Q: What does r2SCAN+D3(BJ) give for a sheet of Zr3TaSe8 [R-3m] (1 layer)?
A: The cleavage energy E_cl is 0.3 J/m^2.

Q: What does rVV10 give for a freestanding sheet of HfZrTi2S8 (hafnium zirconium titanium sulfide) [C2/m, no. 12] (1-layer-thick film)?
A: The cleavage energy E_cl is 0.4 J/m^2.

Q: What does PET-OMAD-S+D3(BJ) (machine-learned potential) give for a freestanding sheet of SbTeCl [P3m1, no. 156] (2-layer-thick film)?
A: The cleavage energy E_cl is 0.5 J/m^2.

Q: What does LDA give for a freestanding sheet of Ga2SeS [R3m, no. 160] (4-layer-thick film)?
A: The cleavage energy E_cl is 0.2 J/m^2.

Task: estimate the r2SCAN+D3(BJ) result for a sheet of HfS2 [R-3m] (1 layer).
Answer: cleavage energy E_cl 0.3 J/m^2

Task: estimate the rVV10 result for a freestanding sheet of Hf2SSe3 [P2/m, no. 10] (1-layer-thick film).
Answer: cleavage energy E_cl 0.4 J/m^2

Task: estimate the optPBE-vdW result for a freestanding sheet of LuHCl [R-3m, no. 166] (1-layer-thick film).
Answer: cleavage energy E_cl 0.3 J/m^2

Q: What does r2SCAN+D3(BJ) give for a freestanding sheet of Pt3Se4Te2 [Cm, no. 8] (2-layer-thick film)?
A: The cleavage energy E_cl is 0.6 J/m^2.

Task: estimate the HSE06+D3 result for a freestanding sheet of HBiSe2O6 [Cc, no. 9] (2-layer-thick film).
Answer: cleavage energy E_cl 0.2 J/m^2

Task: estimate the rVV10 result for a freestanding sheet of CaBi2S4 (calcium bismuth sulfide) [R-3m, no. 166] (1-layer-thick film).
Answer: cleavage energy E_cl 0.4 J/m^2

Task: estimate the r2SCAN+D3(BJ) result for a freestanding sheet of CaMgSbI [R-3m, no. 166] (1-layer-thick film).
Answer: cleavage energy E_cl 0.2 J/m^2

Q: What does LDA give for a freestanding sheet of CdAt2 [R-3m, no. 166] (1-layer-thick film)?
A: The cleavage energy E_cl is 0.1 J/m^2.

Task: estimate the r2SCAN+D3(BJ) result for a freestanding sheet of InGaSe2 (indium gallium selenide) [Pmma, no. 51] (1-layer-thick film).
Answer: cleavage energy E_cl 0.3 J/m^2

Q: What does HSE06+D3 give for a freestanding sheet of indium(III) telluride [C2/m, no. 12] (2-layer-thick film)?
A: The cleavage energy E_cl is 0.2 J/m^2.

Task: estimate the rVV10 result for a freestanding sheet of Ti2PdS6 (titanium palladium sulfide) [P-1, no. 2] (1-layer-thick film).
Answer: cleavage energy E_cl 0.4 J/m^2

Task: estimate the r2SCAN+D3(BJ) result for a freestanding sheet of AuHS [Aem2, no. 39] (3-layer-thick film).
Answer: cleavage energy E_cl 0.4 J/m^2

Task: estimate the r2SCAN+D3(BJ) result for a freestanding sheet of WMo2S3Te3 [Cm, no. 8] (1-layer-thick film).
Answer: cleavage energy E_cl 0.5 J/m^2

Q: What does HSE06+D3 give for a sheet of Bi2Te3 [R3m] (1 layer)?
A: The cleavage energy E_cl is 0.2 J/m^2.

Q: What does r2SCAN+D3(BJ) give for a freestanding sheet of NbSn2S6 (niobium tin sulfide) [R-3, no. 148] (1-layer-thick film)?
A: The cleavage energy E_cl is 0.3 J/m^2.

Task: estimate the rVV10 result for a sheet of SbSe2 [P-3m1] (1 layer).
Answer: cleavage energy E_cl 0.5 J/m^2

Task: estimate the r2SCAN+D3(BJ) result for a freestanding sheet of MgPb2I6 (magnesium lead iodide) [C2/m, no. 12] (2-layer-thick film).
Answer: cleavage energy E_cl 0.2 J/m^2

Q: What does r2SCAN+rVV10 give for a freestanding sheet of aluminum chloride [R-3, no. 148] (3-layer-thick film)?
A: The cleavage energy E_cl is 0.2 J/m^2.

Q: What does rVV10 give for a freestanding sheet of 1T-tantalum ditelluride [P-3m1, no. 164] (4-layer-thick film)?
A: The cleavage energy E_cl is 0.5 J/m^2.

Task: estimate the rVV10 result for a freestanding sheet of Ni2PTe2 [P63/mmc, no. 194] (1-layer-thick film).
Answer: cleavage energy E_cl 0.5 J/m^2